According to r2SCAN+rVV10, a K (110) coating on Ti-terminated Ti5Si3 (10−11) has a separation work of 0.92 J/m2, a Wad (capped at 2γ_metal) of 0.26 J/m2, an equilibrium contact angle of 0 deg and an interfacial distance of 2.31 Å.
According to r2SCAN+rVV10, MgSiAs2 (001) [I-42d]/CuInO2 (11-20) [R-3m] has an ideal work of separation (W_sep) of 1.64 J/m2, a shortest film–substrate distance of 1.68 Å and an interface dipole potential of 1.01 eV.